First-principles data

| formula | symmetry | case | theory | result |
|---|---|---|---|---|
| orthorhombic ordered Ba₀.₅Sr₀.₅CaZnTe₃ | Amm2, No. 38 | - | r2SCAN | ε∞ (isotropic average) 6.403; direction-averaged n(0) 2.530 |
| MgY3Ga2 | P4/mmm | - | MS-B86bl | density of electronic states g(E) within roughly 0.4 eV on either side of the Fermi level 0.645 states/eV per atom |
| orthorhombic ordered Mg₀.₆Zn₀.₂Cd₀.₂ | Imm2, No. 44 | P = 1 GPa | r2SCAN | maximum first-shell Mg–neighbour separation r_max 3.345 angstrom; relative volume change -1.966 % |
| LiPtH | P4/mmm | - | r2SCAN+SOC | density of electronic states g(E) within roughly 0.2 eV on either side of the Fermi level 0.137 states/eV per atom |